First-principles data

Within r2SCAN on HSE06 geometries, the C–B complex (C$_{i}$–B$_{C}$) in C in Fd$\bar{3}$m (charge 0, spin 1/2, about Cs symmetry, nucleus: B with 5 C at 1.54 to 1.89 Å, part of the defect, 1.54 Å from the atom with the most spin) is found to have a boron-11 quadrupole coupling constant (QCC) of 1.79 MHz and a net spin within the atom's Voronoi cell of 0.004 electrons. Within r2SCAN, C substituting for O, with H added, near the a-Al$_2$O$_3$/a-InGa$_3$Zn$_2$O$_8$ interface (1.8 Å into the amorphous InGa3Zn2O8 from interface 1) (remark: one site in one model; one charge is only metastable; the passivant doesn't stay bonded at the defect; includes a wider rearrangement of the stack; an unsure charge correction; its depth differs with its charge; the same calculation in HSE06 missed its lab check) is found to have an E(+5/+4) − E$_V$, with E$_V$ of amorphous InGa$_3$Zn$_2$O$_8$ of 3.27 eV and an E(+3/+2) − E$_V$, with E$_V$ of amorphous InGa$_3$Zn$_2$O$_8$ of 2.87 eV. the aqueous reaction in which the HO$_2$⁻ anion oxidizes the silicon–germanium bond of the SiGe model cluster SiF$_3$-Ge(SiH$_3$)$_3$ (3 further explicit waters, etchant at 1 mol/L, multistep oxidation) was studied in ωB97M-V/SMD//B3LYP-D4 (remark: this method missed its lab check; no saddle was found, so a constrained structure stands in for it), where its ΔE$_{elec}$ of TS1 (Si-O formation) vs. separated reactants equals -38.7 kJ/mol. gaseous P4 (name: tetraphosphorus) was studied in G0W0@ωB97X-D3(BJ)//ωB97X-D3(BJ), where its vertical ionization energy from occupied level 1 (counted from the HOMO, degenerate levels as one) equals 9.6 eV, its vertical ionization energy from occupied level 2 (counted from the HOMO, degenerate levels as one) equals 10.5 eV, its vertical ionization energy from occupied level 3 (counted from the HOMO, degenerate levels as one) equals 12.1 eV and its vertical ionization energy from occupied level 4 (counted from the HOMO, degenerate levels as one) equals 17.2 eV. Within HISS, H_i in a melt-quenched a-InGaZnO$_4$ model, dT/dt = -270 K/ps during the quench (168-atom sample no. 2, Fermi level at the conduction band minimum, against ½H2) (remark: a learned potential made the glass; not checked against measurements) is found to have a lowest defect formation energy over all sites, charge state +1 of -0.70 eV. Within r2SCAN-D4/SMD//B3LYP-D4, the aqueous cleavage of the Si-O bond of SiF-O at a corner of the prism Si6O9, on the edge between its two triangles, whose other corners bear H (a cluster model of SiO2) by HF with H3O⁺ (3 further explicit waters, etchant at 1 mol/L, its parts already together, an alternative to the lowest path found, associative path) (remark: this method missed its lab check) is found to have a ΔG‡ at 25 °C (maximum rise in G from the reactants or any prior minimum) of 64.8 kJ/mol. Sb diffusing by the vacancy mechanism in NbSi$_2$ in P6$_2$22 (on Si's site, paired with a vacancy of Si) was studied in r2SCAN, where its Q$_{Bader}$(Sb), lowest-energy state equals -0.40 e, its Sb magnetic moment in the lowest-energy configuration equals 0 μB, its relaxation volume in the lowest-energy state equals 7.1 Å^3, its shortest Sb-Nb distance in the lowest-energy state equals 2.65 Å and its shortest Sb-Si distance in the lowest-energy state equals 2.71 Å. Within DD-PBE0 on HSE06 geometries, F on O's site next to Hf on Y's site in cubic Y2O3 in Ia-3 (charge -2, spin 1, on the Y site with 6 O at a mean 2.28 Å, about C1 symmetry, nucleus: Y with 5 O at 2.23 to 2.38 Å, with the most spin) (remark: hardly checked against measurements for such a metal; the orbital term is left out, and may be large; the isotropic part lacks core polarization) is found to have a ⁸⁹Y Fermi contact coupling a$_{iso}$ of -22.4 MHz and an Y-89 axial HFCC b (A∥ = a$_{iso}$ + 2b) of -1.94 MHz. Cr on Ti's site in anatase TiO2 in I41/amd (net spin 1 μB at charge +3 and 2 μB at charge +2) was studied in HSE06 (remark: the same atoms are lower as another defect; the spin is unsure; the host itself traps this carrier about as well), where its (+2/+3) charge transition level above the VBM equals 0.62 eV and its (+2/+3) charge transition level below the CBM equals 3.05 eV. Within r2SCAN+rVV10, a gain peak (mostly the antisymmetric C-H stretch of CH3 bonded to C; the lower in wavenumber of 2 such) in the infrared difference spectrum (after less before, reacting groups only, field normal to the surface, 20 cm-1 line width) of the step Ru(dmbd)(CO)3 → Ru(dmbd)(CO)2* + CO* (dmbd = 2,3-dimethylbutadiene) on pristine W(110) (1.1 nm² cell) (remark: such values missed their lab check in r2SCAN+rVV10; the product may have lower forms) is found to have an ω$_{harm}$ of 3038 cm^-1. Within HSE06, interstitial O near the interface of amorphous Al2O3 on amorphous SiO2 (2.7 Å into the amorphous Al2O3 from interface 1, bonded to 1 Al + 1 Si at charge 0, bonded to 3 Al at charge -2) (remark: one site in one model; a metastable level; the defect moves or rebonds away from this site; its depth differs with its charge; this method missed its lab check) is found to have an E(0/-1) − E$_V$, with E$_V$ of amorphous Al$_2$O$_3$ of 2.01 eV, a separation between the amorphous Al$_2$O$_3$ conduction-band edge and the 0/-1 trap level, E$_C$ − E$_t$ of 3.43 eV, an E(0/-1) − E$_V$, with E$_V$ of amorphous SiO$_2$ of 2.53 eV and a separation between the amorphous SiO$_2$ conduction-band edge and the 0/-1 trap level, E$_C$ − E$_t$ of 4.94 eV. Within optB88-vdW//rev-vdW-DF2, the elementary step HCl* → Cl* + H* on the Al-terminated RuAl(100) surface bearing 5.6 pre-adsorbed Cl per nm² (1.07 nm² cell) (remark: the same calculation in rev-vdW-DF2 missed its lab check on clean surfaces' barriers; the search may have missed a lower arrangement of the layer; it binds differently on the clean surface; the clean surface's value is doubtful) is found to have a coverage-induced shift of the transition-state energy from its clean-surface value, both relative to the gas phase of -0.20 eV. A Zn atom (bonded to 4 O at 1.95 to 2.00 Å) in amorphous In-Zn oxide (In:Zn = 1:3) (defect-free, quenched sample 6) was studied in LAK on r2SCAN geometries (remark: such values missed their lab check; a learned potential made the glass), where its C_Q (e²qQ/h) of ⁶⁷Zn equals 24.6 MHz. Within HSE06, the S–Ga complex (S$_{O}$–Ga$_{Si}$) in low quartz (SiO$_2$) (charge 0, spin 1/2, about C1 symmetry, nucleus: O with 2 Si at 1.62 Å, 3.08 Å from the atom with the most spin) is found to have a ¹⁷O Fermi contact term of -12.1 MHz, an anisotropic part b of the ¹⁷O hyperfine interaction (A∥ = a$_{iso}$ + 2b) of -3.59 MHz, an oxygen-17 quadrupole coupling constant (QCC) of -5.38 MHz, an asymmetry parameter η of 0.27, a net spin within the atom's Voronoi cell of 0.026 electrons and a s-orbital spin population in the atom's PAW sphere of 0.002 electrons. Within r2SCAN+rVV10//rev-vdW-DF2, the reaction (CH3)2NNH2* → N(CH3)2* + NH2* on Mo(110) precovered with 2.3 (Cp) per nm² (surface cell area 1.75 nm²) (remark: the same calculation in rev-vdW-DF2 missed its lab check on clean surfaces' barriers; the clean surface's cell may differ in width) is found to have a coverage-induced shift of the transition-state energy from its clean-surface value, both relative to the gas phase of 0.57 eV. Within harmonic transition-state theory on r2SCAN+rVV10//rev-vdW-DF2, CH$_3$CH$_2$OH* dissociating to CH$_3$CH$_2$O* + H* on Ru(0001) at 1.9 chd/nm² (1.59 nm² cell, chd: 1,3-cyclohexadiene) (remark: the same calculation in rev-vdW-DF2 missed its lab check on clean surfaces' barriers; any barrier to entering the layer is left out) is found to have a log10 of the probability of reaction per impinging gas molecule at 300 °C, provided the layer does not block it of -1.7.